formula & space group & method & mean interband contribution to Im ε between 800 and 2500 nm & mean absorption cross section per unit volume of a small sphere in water at wavelengths from 700 to 1350 nm [μm² per μm³] & mean absorption cross section per unit volume of a small sphere in water at wavelengths from 400 to 700 nm [μm² per μm³] \\
\hline
Hf$_2$CS MAX phase & - & DFT (r2SCAN) & 33.4 & 5.3 & 21.7 \\
Ti$_3$AlO & Cmcm & DFT (r2SCAN) & 33.5 & 5.8 & 14.8 \\
YPtGe & Pnma & DFT (r2SCAN) & 20.1 & 7.9 & 15.9 \\
β-MoB & Cmcm & DFT (r2SCAN) & 37.3 & 3.5 & 16.3 \\
Na$_8$Ag$_3$ & R$\bar{3}$m & r2SCAN+rVV10 & 30.8 & 2.7 & 50.9 \\
CuCr2Te4 & Fd-3m & DFT (r2SCAN) & 14.2 & 8.4 & 13.3 \\
Hf6CN2 & P-31m & DFT (r2SCAN) & 30.9 & 8.2 & 18.1 \\
LuMoSi & Pnma & DFT (r2SCAN) & 25.7 & 4.3 & 11.6 \\
TiTeS & P3m1 & r2SCAN+rVV10 & 23.0 & 5.2 & 16.9 \\
Sc$_{12}$Co$_5$Al & Immm & DFT (r2SCAN) & 38.3 & 4.7 & 15.2 \\
ScMgMo & P4/nmm & DFT (r2SCAN) & 48.0 & 4.4 & 13.9 \\
AlNb$_3$N$_4$ & Pm$\bar{3}$m & DFT (r2SCAN) & 34.0 & 0.87 & 39.3 \\
Ba2Ag3In & Cm & DFT (r2SCAN) & 38.5 & 6.1 & 28.7 \\
Ca9Bi3N2 & P-3m1 & DFT (r2SCAN) & 5.6 & 5.7 & 8.2 \\
CuAl2-type FeGe$_2$ & - & DFT (r2SCAN) & 39.8 & 2.74 & 7.3 \\
Sr$_2$Nb$_5$O$_9$ & P4/mmm & DFT (r2SCAN) & 10.0 & 9.4 & 20.4 \\
Ta3W5 & Im-3m & DFT (r2SCAN) & 27.2 & 4.5 & 12.9 \\
Ta$_4$GeC$_2$ & Cmcm & DFT (r2SCAN) & 49.4 & 4.3 & 13.4 \\
RbRhBi$_3$ & I4mm & r2SCAN+rVV10 & 20.3 & 5.87 & 15.7 \\
MgHfPd & P4/nmm & DFT (r2SCAN) & 22.2 & 6.9 & 13.7 \\
Co$_2$Si & Pnma & r2SCAN+rVV10 & 41.0 & 4.7 & 16.7 \\
Ca$_2$RhCu$_3$ & R$\bar{3}$m & DFT (r2SCAN) & 38.0 & 5.1 & 19.9 \\
Ag$_3$ZnIn & P$\bar{1}$ & DFT (r2SCAN) & 47.6 & 2.6 & 12.7 \\
Ag$_3$BiTe$_4$ & C2/m & r2SCAN+rVV10 & 28.0 & 5.5 & 14.0 \\